DFT results

Compound; Symmetry; System; Method; Result
C54 TiSi2; Fddd; (111) surface; the study of adsorption in BEEF-vdW (on RPBE's structures); BEEF-vdW ensemble uncertainty in the O adsorption energy 0.23 eV
(112)-oriented tetragonal NNi2Si2Sr surface; I4/mmm, tetragonal; -; the study of adsorption in BEEF-vdW (on RPBE's structures); "BEEF-vdW ensemble uncertainty in the O adsorption energy 0.26 eV; BEEF-vdW ensemble uncertainty in the C adsorption energy 0.30 eV; BEEF-vdW error estimate for the adsorption energy of carbon relative to that of oxygen 0.43 eV"
Y5Ge3; P63/mcm; (0001) surface; the study of adsorption in BEEF-vdW (on RPBE's structures); BEEF-vdW ensemble uncertainty in the O adsorption energy 0.47 eV
(11-20)-oriented hexagonal Hf6NiSb2 surface; P-62m, hexagonal; -; the study of adsorption in BEEF-vdW (on RPBE's structures); BEEF-vdW ensemble uncertainty in the O adsorption energy 0.26 eV
(104)-oriented tetragonal Al4CoFe3 surface; P4/mmm, tetragonal; -; the study of adsorption in BEEF-vdW (on RPBE's structures); BEEF-vdW ensemble uncertainty in the O adsorption energy 0.31 eV
Co2GaGe; Fm-3m; (110) surface; the study of adsorption in BEEF-vdW (on RPBE's structures); BEEF-vdW ensemble uncertainty in the O adsorption energy 0.33 eV
(010)-oriented orthorhombic MoTa surface; Cmmm, orthorhombic; -; the study of adsorption in BEEF-vdW (on RPBE's structures); "BEEF-vdW ensemble uncertainty in the O adsorption energy 0.18 eV; BEEF-vdW ensemble uncertainty in the N adsorption energy 0.23 eV; BEEF-vdW error estimate for the adsorption energy of nitrogen relative to that of oxygen 0.27 eV"
Pd7Se4; P21212; (001) surface; the study of adsorption in BEEF-vdW (on RPBE's structures); "BEEF-vdW ensemble uncertainty in the O adsorption energy 0.34 eV; BEEF-vdW ensemble standard deviation of the OOH adsorption energy 0.48 eV; BEEF-vdW ensemble uncertainty in the adsorption energy difference between O and OOH 0.17 eV"